First-principles data

Formula  System  Theory  Shortest distance from the molecule's N to the surface's Cu [Å]  Elongation of the molecule's most stretched Si-N bond on adsorption [%]  Net Bader charge of the adsorbed molecule [e]
bare Cu(110) surface  (dimethylamino)trimethylsilane adsorbed, 1.08 nm² supercell  r2SCAN+rVV10  2.16  4  0.00